Computed values

HfZr2TiO8 in No. 3, at a pressure of 3 GPa; PET-OMAD-S (machine-learned potential); volume: 13 Å³/atom
h-BN in P63/mmc, started as P63/mmc; PET-MAD-S 1.6 (machine-learned potential) (remark: doubtful: it includes the strain energy of another functional's geometry); energy of formation: -1.4 eV/atom; vs lab value: formation enthalpy -254.4 kJ/mol, or -1.318 eV/atom (hexagonal, 298 K)